Formula  Case  Functional  Remark  Impurity segregation energy with respect to a substitutional lattice site in bulk CoSi2 (negative if bound) [eV]
Ni on the Co site at the Σ11 (113)[1-10] symmetric tilt grain boundary in fluorite CoSi2  substituting on the most compressed Co site, one solute atom per 0.94 nm²  r2SCAN meta-GGA  not checked against measurements  0.37
Cl substituting for Co at the coincidence interface of Si-terminated CoSi2(111) with Ta-terminated WC-type TaN(0001)  substituting on the most open Co site, one solute atom per 0.86 nm², matched at 7:12 surface cells, rotated by 10.9°, TaN strained by -2.2% and -2.2%  r2SCAN meta-GGA  not checked against measurements; an idealized interface, with no sites tried inside the TaN  -0.36